AlBN2, sheet
functional: PBE0@PBE
calculated Eg: 5.33 eV

2H-YCuO2 [P63/mmc], at 3 GPa
functional: revPBE
calculated Eg: 2.76 eV
experiment: YCuO2 (phase not stated) at ambient pressure: optical gap = 3.5 eV

cubic CoNiSi [F-43m, no. 216]
functional: revPBE
calculated Eg: 0.00 eV

KMgF3 fluoroperovskite, (001) biaxial strain, ε = +2.4%
functional: GW (G0W0@PBE)
calculated Eg: 10.84 eV

NaH [Fm-3m]
functional: GW (G0W0@LDA)
calculated Eg: 5.91 eV

monoclinic CSi2N4 [P21/m, no. 11], +2% [010] uniaxial strain, lateral dimensions fixed
functional: HSE06@PBE
calculated Eg: 3.25 eV

hexagonal LiRu6P4 [P-6m2, no. 187]
functional: PBE
calculated Eg: 0.00 eV

trigonal PtNiTe2 [P-3m1, no. 164], +1.5% [1-100] uniaxial strain, lateral dimensions fixed
functional: PBEsol
calculated Eg: 0.00 eV